Computed values

formula & space group & system & method & remark & computed VBM–CBM gap [eV] & lab value \\
\hline
Ag$_{2}$HgSiS$_{3}$Te & Cm & - & DFT (LDA) & - & 0.2 & - \\
CoAu$_{2}$CuSn$_{2}$ & Immm & +1.5% uniaxial strain along [100], other dimensions held & AM05 & not the ground state & 0.0 & - \\
Ta$_{3}$Nb$_{3}$As$_{3}$Sb$_{2}$P & C2 & at 2 GPa & DFT (r2SCAN) & - & 0.0 & - \\
Ta2O5 & Cmmm & at 1.5 GPa & B3PW91 & - & 3.9 & Ta2O5 (phase not stated) at ambient pressure: band gap 3.9 eV \\
Mg$_{2}$OS & Pmmn & - & GW (G0W0 from r2SCAN) & - & 5.3 & - \\
TiV$_{6}$Ga & Amm2 & on the lattice of TiNb6Ga & rMS-RPBEl & - & 0.0 & - \\
Zn$_{2}$GeSiN$_{4}$ & Pm & on the lattice of Zn2SnSiN4 & DFT (r2SCAN) & - & 0.6 & - \\
Rb3CdH5 & I4/mcm & on the lattice of Cs3CdH5 & mBEEF & - & 3.9 & - \\
Ga$_{2}$BP$_{3}$ & Cmc2$_{1}$ & +1.5% uniaxial strain along [010], other dimensions held & hybrid DFT (HSE06) & - & 1.7 & - \\
Bi$_{2}$Se$_{2}$BrCl & Pm & - & optPBE-vdW & - & 1.1 & - \\
Rh$_{4}$As$_{4}$Se$_{3}$S & R3 & - & hybrid DFT (HSE06) & - & 1.6 & - \\
YSc$_{2}$GaN$_{4}$ & Pmmm & - & HSEsol & - & 1.5 & - \\